[ωB97X-D3(BJ)] the gas-phase insertion SiH(CH3)3 + GeH2 → CH3Si(CH3)2GeH3: reacting Si-H bond length in reactant 1 = 1.49 Å, Mayer bond order (MBO) of the reactive Si–H bond in the first reactant = 0.94, Hirshfeld charge of Si in the first reactant = 0.36 e
[ωB97X-D3(BJ)] formation of CoH(SiHCl2)Cl2 from CoCl2 and SiH2Cl2 by gas-phase oxidative addition (remark: a species has a lower, rearranged form): d(Si–H) of the broken bond in the product = 4.42 Å, Mayer bond order (MBO) of the cleaved Si–H bond in the product = 0.00, distance between the newly bonded Co and Si atoms in the product = 3.47 Å, MBO of the newly formed Co–Si bond in the product = 0.02, distance between the newly bonded Co and H atoms in the product = 1.45 Å, MBO of the newly formed Co–H bond in the product = 0.83
[ωB97X-D3(BJ)] gas-phase oxidative-addition TS for RhH(PF3)3 + SiH4 → RhH2(SiH3)(PF3)3, step 2 of the 2-step singlet mechanism: Si-H internuclear distance for the bond broken in going from reactants to products = 1.57 Å, MBO(Si–H) for the bond broken during the reaction = 0.66, r(Rh–Si) for the bond made in the reaction = 2.73 Å, Rh-Si Mayer bond order (bond formed by the reaction) = 0.37, r(Rh–H) for the bond made in the reaction = 1.77 Å, Rh-H Mayer bond order (bond formed by the reaction) = 0.32
[ωB97X-D3(BJ)] SiHCl3 + In(CH3)3 → SiCl3CH3 + InH(CH3)2 (gas-phase ligand exchange): reacting Si-H bond length in reactant 1 = 1.47 Å, Mayer bond order (MBO) of the reactive Si–H bond in the first reactant = 0.94, Hirshfeld charge of Si in the first reactant = 0.35 e, length of the reacting In–C bond in the second reactant = 2.15 Å, Mayer's bond order for the reacting indium-carbon bond in the second-listed reactant = 1.03, charge on the indium centre in the second reactant by Hirshfeld partitioning = 0.60 e
[B3LYP-D4/C-PCM] the intermediate in the aqueous cleavage of the Si-H bond of SiH(SiH3)F-H (a cluster model of silicon) by HF, 3 further explicit waters, etchant at 1 mol/L, associative path; at this point: adduct: interatomic distance r(Si-H) for the bond to the departing group = 1.484 Å